Computed values

Formula & Case & Method & Remark & Result \\
\hline
fcc Cu(111) / Sc-terminated CrB-type ScSi(010) junction & listed from the bottom up, matched at 16:6 surface cells, strained by up to 0.9%, each crystal's close-packed rows turned from the last one's by 5° & DFT (r2SCAN) & this method missed its lab check; an idealized interface & work of adhesion (between the lower Cu and the upper ScSi) 1.97 J/m² \\
rutile TiO$_2$ with 2 Ti replaced by Zr in a supercell of 8 formula units & one quasi-random cell, stress-free, space group P1 & r2SCAN+rVV10 & not checked against measurements & mean bond length of Ti 1.957 Å; shortest bond of Ti 1.881 Å; effective coordination number of Ti 5.8; largest displacement of Ti from its ideal site 0.14 Å; mean bond length of Zr 2.076 Å; shortest bond of Zr 2.038 Å \\
fluorinated monoclinic HfO2(-111), with 18.3 F per nm² & one impact of a neutral 5 eV H atom, incident along the normal, aimed at a point 0.1 Å from the highest Hf atom, on a line that passes 0.54 Å from F 1.8 Å above the top and 0.10 Å from Hf at the top, slab at 0 K & r2SCAN molecular dynamics & not checked against measurements; the total energy wasn't well conserved; one trajectory, not a mean & kinetic energy of the reflected H 4.27 eV; share of its energy that the reflected H keeps 85.4 % \\
c-Si & complex formed by an oxygen interstitial and an oxygen interstitial, charge 0, Cs symmetry, local vibrational mode: the 3rd highest of 4 & DFT (r2SCAN) & - & isotope shift of the harmonic wavenumber (¹⁸O in place of ¹⁶O at both of the defect's O) -10.8 cm-1 \\
GaAs(110) (initially clean) + 2.2 HF(ads) per nm² & 1.35 nm² cell & r2SCAN+rVV10 & this method missed its lab check on level shifts & shift of the vacuum level from the unmodified surface (against the potential deep in the slab) 0.57 eV \\
short-circuited metal-ferroelectric-metal capacitor with (001)-oriented Pca21 Hf$_{0.5}$Zr$_{0.5}$O$_2$ and RhAl(110) electrodes & 8 cation planes thick, ordered alloy, CsCl-type RhAl strained to fit the film, abrupt single-domain model, polarization counted from cubic fluorite, polarized from bottom to top, with one O moved from the film's outermost layer into the electrode at the top interface, one per 79 Å², neutral cell, planes counted from the interface that the polarization points away from & r2SCAN+rVV10 & not checked against measurements; an electrode reconstructed; the defect is spread over several sites & density of states at the Fermi level in cation plane 7 0.0056 per eV per cation; density of states at the Fermi level in cation plane 8 0.089 per eV per cation \\
amorphous Ga-Zn-O with Ga:Zn = 1:5 & Zn atom (with a share of the trapped electrons; neighbours O at 1.96 and 2.05 Å; nearest metal Zn at 2.41 Å; 4.02 Å from the defect) at interstitial H (charge -1; as a hydroxyl; nearest metals Zn at 2.4 Å, Zn at 2.4 Å, Zn at 2.6 Å, Zn at 2.6 Å and Zn at 2.7 Å) & DFT (r2SCAN) & not checked against measurements; a learned potential made the glass; metals trap two of the electrons, and in HSE06 such forms are almost never as stable as charge +1; includes a lasting rearrangement of the glass; without the cell's charged background, about 0.2 eV higher per unit of positive charge; with the core hole its sign may differ & initial-state Zn 1s binding-energy shift (relative to its element's mean in the defect-free film) 0.84 eV; initial-state Zn 1s binding-energy shift (relative to the same atom without the defect) 0.68 eV \\
amorphous indium gallium zinc oxide with an atomic ratio of In:Ga:Zn = 10:1:1 & O atom (bonded to 4 In at 2.11 to 2.32 Å), defect-free, quenched sample 1 & LAK on r2SCAN geometries & such values missed their lab check; a learned potential made the glass & quadrupole coupling C_Q of ¹⁷O 1.67 MHz \\